{"compound": "orthorhombic ZnCa2O3", "space_group": "Cmc21, orthorhombic", "method": "DFT (r2SCAN)", "electron mass (along a) [m_e]": 0.40, "electron mass (along b) [m_e]": 0.41, "electron mass (along c) [m_e]": 0.49}